Calculations on a Cl atom (bonded to Al) of intact adsorbed AlCl3 on bare β-Si3N4(0001) (coverage 0.67 per nm²) with r²SCAN+rVV10 (remark: the surface is metastable, as it has a lower form; at best metastable, as a reacted form is lower) yield a bonded Cl–Al distance of 2.07 angstrom and a height along the surface normal, measured from the adsorbate-free slab's topmost heavy atom of 2.8 angstrom.